{"compound": "F on O's site in amorphous In-Ga-Zn oxide (In:Ga:Zn = 5:1:3)", "system": "at an O site originally bonded to Zn at 1.90 Å, Zn at 2.10 Å, In at 2.11 Å, In at 2.15 Å", "method": "r2SCAN", "remark": "a learned potential made the glass; not checked against measurements; one site in one model; in a larger cell the conduction band may take its electrons", "(1-/1+) transition level below the conduction band [eV]": -1.59}
{"compound": "dissociative electron ionisation of an isolated C(OH)2 molecule into C(OH)⁺, neutral OH and 2 outgoing electrons", "method": "r2SCAN-D4//ωB97X-D3(BJ)", "remark": "not checked against measurements", "thermodynamic threshold energy at 0 K [eV]": 12.76}
{"compound": "Si-I", "system": "substitutional Be impurity, global-minimum configuration found for each charge state", "method": "HSE06", "remark": "the spin is unsure; a charge isn't stable at this strain", "change in defect formation energy at +2% biaxial strain in the (001) plane, most favorable orientation, charge state 0 [meV]": 0, "ΔE_form (-1% strain, uniaxial stress ∥ [110], q = 0, most stable orientation) [meV]": -55}
{"compound": "amorphous In-Ga oxide (In:Ga = 3:1)", "system": "O atom (bonded to 2 In and 2 Ga at 1.88 to 2.31 Å), defect-free, quenched sample 1", "method": "LAK on r2SCAN geometries", "remark": "such values missed their lab check; a learned potential made the glass", "¹⁷O NMR quadrupolar coupling parameter C_Q [MHz]": 2.45}